α-zirconium, (10-11) surface, slab thickness = 9.9 Å by r2SCAN meta-GGA -> density of states N(E) averaged over approximately EF ± 0.2 eV 1.412 states/eV per atom
PtNiCuZn (Pmm2) by PET-OMat-S (machine-learned potential) (remark: without LO-TO splitting) -> top zone-centre optical mode 226 cm-1
Ru2GeSi (P21) by PET-MAD-S 1.6 (machine-learned potential) -> lowest zone-center optical phonon frequency (negative if imaginary) 114.4 cm-1
Al2InSb3 (Imm2), (100) surface, slab thickness = 8.9 Å by r2SCAN meta-GGA -> average nearest-neighbour interatomic distance 2.691 Å, separation of the film's two opposite outermost atomic planes 7.364 Å, minimum interatomic distance 2.652 Å
Re2C (P63/mmc), (10-10) surface, 9.9 Å film by GGA-PBEsol (remark: doubtful: it includes the strain energy of another functional's geometry) -> surface energy σ 4.17 J m-2
W3S4Se2 (P3m1), neutral interstitial selenium (Se_i), 36-atom host supercell, chemical potentials taken from the elemental phases by DFT-LDA (remark: doubtful: it includes the strain energy of another functional's geometry) -> formation energy 2.51 eV
CoSi2, (111) film, about 9 Å thick, with Fe for the outermost Si by GGA-PBE -> density of states N(E) averaged over approximately EF ± 0.2 eV 0.366 states/eV per atom, spin polarization around the Fermi energy -2.42 %, highest spin moment of any atom 2.653 Bohr magnetons
Janus SnSSe (P3m1), two-dimensional crystal, 1-layer by r2SCAN+rVV10 -> hole conductivity effective mass (directional harmonic mean) 0.383 mₑ
γ-CuTi, (110) surface, slab thickness = 6.6 Å by EAM (force field) -> surface energy σ 1.51 J m-2
Pb7S6Se (C2/m) by GGA-PBE -> a 18.61 Å, unit-cell edge length b 4.270 Å, cell parameter along the c axis 10.46 Å
Sn3Si5C4 (Pm) by GGA-PBEsol -> average volume per atom 16.3 Å³/atom
WTiO5 (Pmn21), (100) surface, slab thickness = 5.7 Å by PET-OMat-S (machine-learned potential) -> surface energy σ 0.65 J m-2